ZrGeSi4N8 (Pm) by LDA (remark: doubtful: it includes the strain energy of another functional's geometry) -> mixing enthalpy with respect to P21/m GeSi2N4 and P21/m ZrSi2N4 36.16 meV per atom